Simulation summary

We ran HSE on the point defect $\mathrm{Ti_{Si}}$ in elemental silicon (net spin 0 μB at charge 0 and 1 μB at charge -1) (remark: such values missed their lab check) and found that its PL band width W(0 K) for electron capture by the 0 state is 0.07 eV and its luminescence band width at 0 K for capture of a hole by the defect with charge -1 is 0.07 eV.